Computed values

formula	space group	functional	largest spin moment on one atom [μB]
Cs₂V₆O₁₃	No. 12	r²SCAN	1.030